Simulation summary

| Compound | Space group | Functional | Remark | Energy of formation [eV/atom] | experimental value |
|---|---|---|---|---|---|
| VSiC$_2$ | R3m | HSE | doubtful: it includes the strain energy of another functional's geometry | 0.03 | - |
| NbZnNO | P4/nmm | r²SCAN | - | -0.79 | - |
| Al$_2$Te$_5$ | Cmc2$_1$ | rev-vdW-DF2 | - | -0.32 | - |
| PbBi$_2$S$_4$ | R-3m | HSE | doubtful: it includes the strain energy of another functional's geometry | -0.38 | - |
| Li2CrCl4 | C2/m | HSE | - | -1.72 | - |
| silicon(IV) sulfide | Pa-3 | rev-vdW-DF2 | - | -0.31 | SiS2 (Ibam): formation enthalpy = -250.6 kJ/mol (298 K) |
| Re4Se3Te5 | Cm | DFT-LDA | doubtful: it includes the strain energy of another functional's geometry | 0.06 | - |
| MgZn$_4$S$_4$Te | Imm2 | r²SCAN | - | -0.96 | - |